Computed values

## a-InGaZnO₄ surface at a coverage of 6.9 OH/nm², band of the bend of OH bonded to Ga (the lower in wavenumber of 2 such; one mode per cell) at the reacting site before the step O-H* + Si(OEt)4 → O-Si(OEt)3* + EtOH, cell area 1.2 nm²
rev-vdW-DF2 results
remark: such values missed their lab check in r2SCAN+rVV10; one small patch, and a learned potential made the glass
harmonic wavenumber: 841 cm-1

## Ga-Zn-O in the amorphous phase (Ga:Zn at. ratio 2:1), Zn atom (with a share of the trapped electrons; neighbours O at 2.05, 2.05 and 2.09 Å; nearest metal Ga at 2.54 Å; 2.11 Å from the defect) at an O vacancy holding one H (charge -1; as H on metal; the missing O was bonded to 2 Ga and 2 Zn; nearest metals Ga at 1.8 Å, Zn at 2.1 Å, Zn at 2.1 Å, Ga at 2.4 Å and Ga at 3.3 Å)
r²SCAN ΔSCF results
remark: not checked against measurements; a learned potential made the glass; metals trap two of the electrons; includes a lasting rearrangement of the glass; without the cell's charged background, about 0.2 eV higher per unit of positive charge
core-level Zn 2p binding-energy shift (relative to its element's mean in the defect-free film): 0.01 eV

## CHCHCCH_ads on rhodium (100)
RPBE//rev-vdW-DF2 results
remark: the same calculation in rev-vdW-DF2 missed its lab check
formation energy (against CH4(g) and H2(g)): 4.72 eV

## clean (0001) surface of β-Si₃N₄, Cl atom (in Cl3Si; bonded to Si; one of 3 alike) of the adsorbed product of the step SiCl3* → SiCl2* + Cl* (earlier: Si2Cl6 dissociates at its bond to SiCl3; SiCl3 = trichlorosilyl), coverage 0.67 × 10¹⁴ cm⁻²
r²SCAN ΔSCF on r²SCAN+rVV10 geometries results
remark: its lab check passed, but had no case like this; the surface is metastable, as it has a lower form; the product may have lower forms
core-level Cl 2p3/2 binding energy (from the vacuum level of the adsorbate-free surface, calibrated to one measured line): 204.57 eV

## amorphous indium gallium zinc oxide with an atomic ratio of In:Ga:Zn = 1:3:2, O atom (bonded to 1 In, 1 Ga and 1 Zn; 2.98 Å from the defect) at an O vacancy (charge +2; the missing O was bonded to 2 In and 1 Ga; nearest metals In at 2.2 Å, Ga at 2.8 Å, In at 3.0 Å, Zn at 3.2 Å and Ga at 3.3 Å)
LAK on r²SCAN geometries results
remark: such values missed their lab check; a learned potential made the glass
quadrupole coupling C_Q of ¹⁷O: 5.15 MHz

## MgZnO₂ in space group Pmc2₁ doped to 1.3×10²¹ cm⁻³ with Si on the Mg sublattice (6.25% of sites), chemically ordered alloy, periodic neutral impurities, r2SCAN lattice of the undoped host, spin-orbit coupling neglected
TASK on r²SCAN geometries results
remark: not checked against measurements
Fermi level above the conduction band edge (undoped host with as many electrons in jellium): 1.512 eV

## SnS-type monolayer of Pb₂STe (Pb and S above, Pb and Te below), undisplaced configuration, lattice relaxed independently
DFT-r2SCAN results
remark: not checked against measurements
energy relative to the polar form: 69.46 meV per 4-atom cell

## GaAs, Si atom occupying a Ga lattice site adjacent to an interstitial H atom, charge +1, spin 1/2, about C3v symmetry, nucleus: Ga with 4 As at 2.44 to 2.46 Å, 6.8 Å from the atom with the most spin, mean of 3 alike
r²SCAN on HSE06 geometries results
remark: this charge is never the stable one
net spin on the atom (in its Voronoi cell): 0.008 electrons

## shorted metal-ferroelectric-metal structure of Pca2_1 ZrO₂(111) with Ru(0001) as top and bottom electrodes, 6 cation planes thick, hcp Ru strained to fit the film, abrupt single-domain model, polarization counted from cubic fluorite, with 1/2 H added for each outermost cation at its top interface, polarized toward the top interface
TASK on r²SCAN+rVV10 geometries results
remark: the same calculation in HSE06 missed its lab check
electron barrier (interface that the polarization points away from): 1.97 eV
electron barrier (interface that the polarization points toward): 2.08 eV
hole barrier (interface that the polarization points away from): 3.14 eV
hole barrier (interface that the polarization points toward): 3.03 eV

## bare amorphous HfO2, reaction Hf(CF3COO)* + CF3COOH(g) → Hf(CF3COO)2* + H* (on O) at a top Hf atom (originally bonded to 5 O), 1.19 nm² cell
RPBE//r²SCAN+rVV10 results
remark: not checked against measurements; a state may be metastable; one patch of a glass that a learned potential made
reaction energy of the ligand's uptake: -0.68 eV

## wurtzite GaN (P63mc), Ca on Ga's site next to P on N's site, net spin 0 μB at charge +1 and 1 μB at charge 0, in a metastable form at charge 0
DFT-r2SCAN results
remark: one vibration describes it poorly; from an extrapolated curve; such barriers missed their lab check, and real ones can be far lower
classical capture barrier from the configuration-coordinate curves (electron capture at charge +1): 0.08 eV
Marcus capture barrier (electron capture at charge +1): 0.00 eV
classical capture barrier from the configuration-coordinate curves (hole capture at charge 0): 0.65 eV
Marcus capture barrier (hole capture at charge 0): 0.29 eV

## polar orthorhombic (Pca21) HfO₂ with La on 6.25% of the cation sites and compensating vacancies on 1.56% of the O sites, ε = +2% (biaxial), (111) film, Hf₃₀La₂O₆₃ SQS supercell, uniform P reversal along the tetragonal-mediated path
r²SCAN+rVV10 results
remark: the tetragonal structure is distorted
mean travel of the anions relative to the cations: 0.484 Å
effective charge of an anion over its travel: -1.92 e